Computed values

## TiVFe (space group Cmcm)
r2SCAN meta-GGA results
magnetic moment per atom: 0.00 μB per atom

## La₅BiSb₄ (space group Immm)
r2SCAN+rVV10 results
La 5d projected DOS at the Fermi level (states/eV per La atom): 0.066
La 4f projected DOS at the Fermi level (states/eV per La atom): 0.018
Bi 6s projected DOS at the Fermi level (states/eV per Bi atom): 0.00
Bi 6p projected DOS at the Fermi level (states/eV per Bi atom): 0.077
Sb 5s projected DOS at the Fermi level (states/eV per Sb atom): 0.00
Sb 5p projected DOS at the Fermi level (states/eV per Sb atom): 0.060

## Sr₃Al₃Ge₂SbO₁₄ (space group P321)
r2SCAN shifted to the HSE06 gap results
static refractive index n(0): 1.72
electronic contribution to the dielectric constant: 2.96
refractive index at 589 nm: 1.74
Δn (long-wavelength limit): 0.018
optical anisotropy Δn (589 nm): 0.019
V-number: 57

## Th(SeO3)2 (space group P21/c)
r2SCAN meta-GGA results
C44: 34.8 GPa
C55: 19.4 GPa
C66: 26.4 GPa
C15: 7.6 GPa
C25: 11.5 GPa
C35: 3.8 GPa